Simulation summary

Q: What does r2SCAN meta-GGA give for interstitial Au in WO3 (P21/c) (remark: a lower state may be missing; the spin is unsure)?
A: The number of unpaired electrons in the +4 charge state is 1, the number of unpaired electrons in the +3 charge state is 0.0, the number of unpaired electrons in the +2 charge state is 1 and the number of unpaired electrons in the +1 charge state is 0.0.

Task: estimate the PBEsol on r2SCAN+rVV10 geometries result for an isolated slab with 6 metal-atom layers built from bulk ferroelectric Pca21 Hf0.5Zr0.5O2 in the (001) orientation (polar axis c, Hf and Zr in alternate planes, 1×2 cell, with 2 × (OH⁻ added on the positive face and H⁺ added on the negative face), doped with 1 Y for Hf and 1 interstitial H per 53 Å² cell, dopants in the outermost cation layer at the polarization's negative face) (remark: not checked against measurements; sensitive to the arrangement of H).
Answer: change in vacuum-level offset upon doping (positive-polarization face minus negative-polarization face) 0.23 eV

Task: estimate the PBE0-D3(BJ)//ωB97X-D3(BJ) result for gaseous AuCl(NH3) (name: amminechlorogold) (remark: not checked against measurements; this method's vertical and adiabatic electronic energies are in an impossible order, so at least one is poor).
Answer: vertical electron affinity 0.46 eV and adiabatic electron affinity (anion is a weakly bound complex of fragments) 0.42 eV

Task: estimate the r2SCAN+rVV10 result for a gain peak (mostly the symmetric C-H stretch of CH2 bonded to two C) in the infrared difference spectrum (after less before, reacting groups only, field normal to the surface, 20 cm-1 line width) of the step O-H* + Ru(EtCp)2 → O-Ru(EtCp)* + EtCpH on hydroxylated α-Al2O3(0001) surface with 15.3 bridging OH groups per nm² (lateral cell size 1.4 nm²) (remark: such values missed their lab check in r2SCAN+rVV10; the product may have lower forms).
Answer: harmonic frequency ω 2978 cm-1

Task: estimate the PBE0-D3(BJ)//ωB97X-D3(BJ) result for the gas-phase dissociative electron attachment e⁻ + SeH(NEt2) → Se(NEt2)⁻ + H (remark: not checked against measurements).
Answer: thermochemical onset at 0 K 1.21 eV

Task: estimate the ωB97M-V//ωB97X-D3(BJ) result for gaseous Ru(vtms)(CO)4 (name: tetracarbonyl(vinyltrimethylsilane)ruthenium).
Answer: cation relaxation energy (E_relaxed − E_neutral geometry) -0.86 eV

Q: What does r2SCAN+rVV10 give for an MFM capacitor at 0 V (ferroelectric: Pca21 Hf0.5Zr0.5O2 (111), both electrodes: Pt (111)) (6 cation planes thick, ordered alloy, fcc Pt strained to fit the film, abrupt single-domain model, polarization counted from cubic fluorite, with 1/2 O added and 1/2 H added for each outermost cation at its top interface, at the top electrode) (remark: this method missed its lab check; an electrode reconstructed; includes any change in the interface's bonding)?
A: The ferroelectric modulation of the electron barrier height (polarisation away from minus towards the electrode) is 0.16 eV and the effective screening length of the metal–ferroelectric interface is 0.024 angstrom.

Task: estimate the ωB97M-V/C-PCM//B3LYP-D4 result for Si-H bond oxidation by HO2⁻ in water (Si cluster model SiH(SiH3)(OH)-H) (multistep oxidation in 1 M etchant with 3 extra explicit solvent waters) (remark: this method missed its lab check).
Answer: ΔGRC relative to isolated reactants (T = 25 °C) -15.6 kJ mol⁻¹, Gibbs free energy change at 25 °C from the separated reactants to transition state 1 (Si-O bond-forming step) 11.5 kJ mol⁻¹, Gibbs free energy of the intermediate (adduct) relative to the separated reactants at 25 °C -12.3 kJ mol⁻¹ and relative free energy of the product complex (PC) at 25 °C, with the sum of the isolated reactants set to zero -443.6 kJ mol⁻¹